First-principles data

Be₃Zn₃S₄Te₂ in No. 156 | PET-OMat-S (machine-learned potential) | atomic volume 20.1 Å^3/atom
NiAgCu₂In₂ in No. 156 | LDA | calculated bandgap energy 0.00 eV
MgCd₇S₅Se₃ in No. 156 | r²SCAN | calculated bandgap energy 1.26 eV
C₄H₅N₂O₃P in No. 14, P = 4 GPa | r²SCAN+D3(BJ) | electron effective mass 2.03 m0
CaAuLi₃ in No. 107 | MACE-MPA-0 (machine-learned potential) | E_form -0.33 eV/atom
CuAgAl2S3Te in Pm | HSE | crystallographic density Dx 4.123 g/cm³ | mean nearest-neighbour distance 2.325 angstrom | lattice parameter a 6.756 angstrom | unit-cell edge length b 7.852 angstrom | c lattice constant 7.183 angstrom | angle between the a and c axes of the conventional cell 108.3 degrees
Al8PAs3Sb4 in C2, -1.5% uniaxial strain along [010] | MACE-MPA-0 (machine-learned potential) | atomic volume 25.7 Å^3/atom
Sc5SbTe4 in Immm | r²SCAN+D3(BJ) | atomic volume 25.0 Å^3/atom
Ca₃Nb₂TiO₉ in No. 164 | GGA-PBEsol | DOS near EF (about ±0.4 eV) 0.212 states/eV per atom
Ge₃Sc₂Se₃Te₃ in No. 160 | SCAN+rVV10 (remark: doubtful: it includes the strain energy of another functional's geometry) | E_form -0.71 eV/atom
GaAl₄N₅ in No. 44 | LAK | calculated lowest direct bandgap 4.197 eV
Rb3CrO4 in I-42m, on the lattice of K3CrO4 | HSE | calculated bandgap energy 2.53 eV
Co6BSn2 in P-62m | r²SCAN | calculated bandgap energy 0.00 eV
C₇H₉NO₂Se in No. 1, same cell size and shape as C₇H₉NO₂S | HISS (remark: doubtful) | hole effective mass (harmonic mean over directions) 2.554 m0
Nb₂Co₂GaAs in No. 122 | r²SCAN (remark: doubtful) | electron effective mass 1.37 m0
Cu2Al2SiGeSe8 in C2 | GGA-PBEsol | atomic volume 22.9 Å^3/atom
C₅H₁₀CdN₄O₄S₂ in No. 19, P = 4 GPa | r²SCAN+D3(BJ) | lowest optical phonon frequency at Γ (imaginary shown as negative) 39.91 cm-1
MnGe in P213, +3% uniaxial strain along [001], other dimensions held | GGA-PBEsol | mean nearest-neighbour distance 2.404 angstrom | shortest Ge–neighbor distance in the first coordination shell 2.404 angstrom | largest Ge–ligand distance in the first coordination shell 2.954 angstrom
USbBi in No. 129, +3.6% biaxial (001) strain at constant perpendicular cell length | LDA+SOC | DOS near EF (about ±0.4 eV) 1.837 states/eV per atom | highest spin moment of any atom 1.556 Bohr magnetons | largest single-atom μ_orb (magnitude) 3.027 Bohr magnetons
CsLaS₂ in No. 166, under biaxial strain of -0.8% in the (11-20) plane | GGA-PBEsol (remark: without LO-TO splitting) | highest optical phonon frequency at Γ 241 cm-1
OsPd₈ in No. 139 | r²SCAN (remark: doubtful: two programs disagree under PBEsol) | DOS near EF (about ±0.2 eV) 1.174 states/eV per atom | highest spin moment of any atom 1.609 Bohr magnetons
NiPd3InBi in P3m1, on the lattice of NiCu3InBi | r²SCAN | mean nearest-neighbour distance 2.602 angstrom | average Pd-site bond length (10 nearest neighbors) 2.820 angstrom
GaAlNAs in Pmm2 | LDA | DOS near EF (about ±0.2 eV) 0.160 states/eV per atom | mean magnitude of the group velocity on the Fermi surface 3.988 10⁵ m/s
SrSn₂NiF₈ in No. 10 | SOGGA | calculated bandgap energy 1.07 eV